Computed values

crystal	symmetry	method	remark	result
CsSb(CO<sub>3</sub>)F<sub>2</sub>	#2	r2SCAN	-	volume per atom 19.1 Å³/atom
LiYS<sub>2</sub>	#166	r²SCAN+rVV10	-	magnetic moment per atom 0.00 μB per atom
TaTe<sub>2</sub>	#160	r²SCAN+rVV10	-	magnetic moment per atom 0.00 μB per atom
Ba3Pb5S8	R-3m	r²SCAN+rVV10	-	electron DOS mass 0.49 m_e; electron effective mass in the lightest direction 0.32 m_e; heaviest principal electron mass 0.34 m_e; splitting between the lowest and next conduction bands at the conduction band minimum 0.04 eV; hole density-of-states effective mass 0.21 m_e; lowest hole effective mass in any crystal direction 0.22 m_e
double perovskite Cs<sub>2</sub>NaScCl<sub>6</sub>	-	DD-r²SCANH with spin-orbit coupling	-	calculated electronic band gap 7.49 eV
HfMnB<sub>4</sub>	#65	r2SCAN	-	highest magnetic moment on any atom 1.60 μB; magnetic polarization J 0.00 T; Fermi-level spin polarization magnitude 0.0 %; ferromagnetic stabilization energy relative to the lowest competing magnetic order -20.4 meV per magnetic atom
Ti<sub>2</sub>Ag<sub>2</sub>In	#139	r²SCAN, for the best-conducting or the mean polarisation	above a zero of ε1 at 0.97 eV that is too damped to count	energy ħω_pl of the lowest plasma resonance (highest-conductivity or mean polarisation) 11.79 eV
CsTlCl2	Fm-3m	DD-r²SCANH with spin-orbit coupling	-	DD-r²SCANH E<sub>g</sub>(min. direct) − E<sub>g</sub>(fundamental) 0.31 eV
ordered In<sub>0.5</sub>Ga<sub>0.5</sub>N	#33	r²SCAN, for one domain at 0 K	-	magnitude of the longitudinal piezoelectric coefficient d<sub>33</sub> along c 5.0 pC/N
CsVO<sub>3</sub>	#57	r2SCAN	-	static dielectric constant 7.3
RbTaOCl<sub>4</sub>	#31	r²SCAN+rVV10	-	hydrostatic piezoelectric coefficient d<sub>h</sub> 11.3 pC/N; minimum principal piezoelectric strain coefficient for a field along the polar axis -10.1 pC/N; maximum shear piezoelectric coefficient 31.7 pC/N; maximum thickness-shear electromechanical coupling coefficient k² 11.1 %
mattagamite (CoTe<sub>2</sub>)	-	r²SCAN+rVV10	-	highest magnetic moment on any atom 1.15 μB; magnetic polarization J 0.18 T; Fermi-level spin polarization magnitude 100 %; ferromagnetic stabilization energy relative to the lowest competing magnetic order 73 meV per magnetic atom